DFT results

| crystal | space group | system | method | remark | result |
|---|---|---|---|---|---|
| La5Au2(201) slab | C2/c | - | r²SCAN | perhaps lowered by a distortion | γ_surf 0.88 J m⁻² |
| Al3TiN4 | Pm-3m | - | r²SCAN | - | E_f -1.42 eV per atom |
| CdHfO3 | Pnma | - | r²SCAN | - | B0 189 GPa |
| Zr2TaRu5B2 | P4/mbm | (110) surface, slab: large | r²SCAN | - | energy of adsorption of CO (r²SCAN meta-GGA) -3.012 eV |
| SbAsSe3(010) slab | P21/c | - | RPBE | - | DFT-RPBE adsorption energy E_ads of H 1.08 eV |
| tetraphosphorus nonaoxide (P4O9) | R-3c | - | r²SCAN+rVV10 | - | computed min. direct gap 5.92 eV |
| Ti8ON3 | C2/m | (11-1) surface | r²SCAN | - | γ_surf 1.89 J m⁻² |
| HfRh6SiP3 | P-6 | - | r²SCAN | - | magnetic moment per atom 0.00 Bohr magnetons per atom |
| Fe2Co3Ga(10-14) slab | P-3m1 | - | r²SCAN | - | energy of adsorption of H2O (r²SCAN meta-GGA) -0.49 eV; energy of adsorption of NH3 (r²SCAN meta-GGA) -0.87 eV; r2SCAN adsorption energy difference (H2O minus NH3) 0.383 eV |
| stannic selenate (Sn(SeO4)2) | P-3 | (0001) surface, against: water | band alignment (HSE06, as a correction to r²SCAN) | - | CBM energy above the H⁺/H₂ level at pH 7 (HSE06) -2.50 eV; VBM offset below the O₂/H₂O redox level at pH 7 (HSE06) 5.26 eV; lower of the HSE06 driving forces for hydrogen and oxygen evolution at pH 7 -2.50 eV |
| NdGaTe2 | P21/m | - | r²SCAN | - | mass density 6.78 g/cm3; E_compound − E_competing phases 40 meV per atom |
| K2AgVS4(013) slab | Fddd | - | r²SCAN | - | γ_surf 0.22 J m⁻² |
| RhH | Fm-3m | no spin | r²SCAN | - | shear elastic modulus 48.8 GPa; Young's modulus 137 GPa |
| Sr3LaMn2O8(001) slab | Amm2 | - | r²SCAN | - | γ_surf 0.81 J m⁻² |
| Mn5O8 | C2/m | - | r²SCANh | - | computed E_gap 2.02 eV |
| C14 FeBe2 | P63/mmc | - | r²SCAN | - | shear elastic modulus 158 GPa; Young's modulus 353 GPa |
| BaSr2Br6 | P-31m | - | HSE06 | - | computed E_gap 5.72 eV |
| SrNiIn4 | Cmcm | - | r²SCAN+rVV10 | - | volume 23.1 A^3/atom |
| sodium carbodiimide (Na2CN2) | C2/m | substitutional O impurity at the N site (ON) | the study of a defect in HSE06 (with r²SCAN+rVV10's lattice and size correction) | - | acceptor transition level of the defect above the valence band maximum (HSE06) 3.68 eV; deepest defect transition level measured from the nearer of the VBM and CBM (HSE06) 1.62 eV; dopant donor ionisation energy from the conduction-band edge calculated with HSE06 1.62 eV |
| Sc2BiTe(20-21) slab | P-6m2 | - | r²SCAN+rVV10 | - | γ_surf 1.01 J m⁻² |
| LiIn3As2S2 | P-4m2 | - | r²SCAN | - | shear elastic modulus 23 GPa; Young's modulus 59 GPa |
| ZrNi4In(100) slab | F-43m | - | r²SCAN | on (100), N next to Zr, H to Ni and Zr | NH3 dissociation barrier relative to the adsorbed molecule at the r2SCAN level 0.77 eV; NH3 dissociation TS energy (r2SCAN) -0.459 eV |
| LaFeNi8Ge4 | Fmm2 | - | r²SCAN | - | volume 13.3 A^3/atom |
| Nb5GaC2 | Immm | - | r²SCAN | - | shear elastic modulus 81 GPa; Young's modulus 217 GPa |